Computed values

Compound  Symmetry  System  Theory  Computed E_gap [eV]
Cd2Hg2Cl3I5  #25  +3% biaxial strain in the (001) plane, other dimensions held  HSE06@PBE  2.12